Crystal; Space group; Case; Functional; Remark; Net spin moment of the cell [μB]; Largest spin moment on one atom [μB]
Al6As5Sb; Pmm2; neutral Al-on-Sb antisite, 72-atom cell; TM; doubtful: the moment doesn't fit the electron count, so bands are partly filled on this k-mesh; 1; 0.079